Calculations on Pb substituting for Al in AlB2As3 [I-4m2] (1 in 9) with MS0 (remark: doubtful: it includes the strain energy of another functional's geometry) yield a ΔE_sub of 3.39 eV. Calculations on Ag4TeSe5 [I4/m] with BEEF-vdW yield a D(E) averaged from about 0.4 eV below to about 0.4 eV above EF of 0.502 states/eV per atom. With PBEsol, we obtain for Ni2SnSb(11-20) [P-6m2] (thickness t = 7.8 Å) a surface energy of 1.38 J m-2. With PET-MAD-S 1.6 (machine-learned potential), we obtain for Cd2SnSiP4 [Ama2] a bulk modulus B of 66 GPa.